DFT results

r2SCAN+rVV10 predicts that AuO6SbZn2 [P2/m] has a net magnetization of 0.00 μ_B/atom.
r2SCAN+rVV10 gives Ge5OSe4 [P2_1/c] a net magnetization of 0.00 μ_B/atom.
r²SCAN gives AlCoNb [Imma] a net magnetization of 0.52 μ_B/atom.
r²SCAN predicts that As24CaFe8 [Pm-3] (remark: the magnetic order is undecided) has a net magnetization of 0.00 μ_B/atom.